Calculated properties

TlCs$_4$I$_4$Cl (I4), +1.6% uniaxial strain along [100] by r2SCAN meta-GGA (remark: without LO-TO splitting) -> highest zone-center phonon frequency 105 cm-1